{"formula": "•Si≡O3 defect near the interface of SiO2 on Si-strained Si0.75Ge0.25(110)", "case": "4.3 Å into the amorphous SiO2 from interface 2, total charge 0, reaction: Si• + HCl → Si-Cl + H", "xc": "r²SCAN+rVV10", "remark": "one path at one site in one model; an end point may not be fully relaxed; not checked against measurements", "EIS relative to neutral DB + HCl(g) [eV]": 0.25, "final-state energy relative to the isolated neutral dangling bond and gas-phase HCl [eV]": -0.59, "reaction energy from isolated reactants to isolated products [eV]": -0.43}